bare TiN(100), reaction PC4H10O3* → C4H8 + PH2O3* at a full inhibitor layer of butylphosphonic acid (bound by BuPO3H2 → PC4H10O3* + ½ H2; 5.6 per nm²), 1.78 nm² cell by r²SCAN+rVV10 (remark: other bonds change too; the saddle may be that of another motion) -> atoms-in-molecules (AIM) charge of the reacting Ti atom at the transition state 2.03 e, atoms-in-molecules (AIM) charge of the reacting C atom at the transition state -0.05 e, atoms-in-molecules (AIM) charge of the reacting P atom at the transition state 2.66 e
bare C54-TiSi2(001), reaction [C2H5O]* + MoCl5 → Cl* + [C2H5O]MoCl4 at a full inhibitor layer of ethanol (bound by EtOH → C2H5O* + H*; 5.1 per nm²), 1.57 nm² cell by r²SCAN+rVV10 (remark: an unconfirmed saddle; the slab has a lower form) -> atoms-in-molecules (AIM) charge of the reacting Ti atom at the transition state 1.43 e, atoms-in-molecules (AIM) charge of the reacting O atom at the transition state -1.08 e, atoms-in-molecules (AIM) charge of the reacting Mo atom at the transition state 2.04 e, atoms-in-molecules (AIM) charge of the reacting Cl atom at the transition state -0.60 e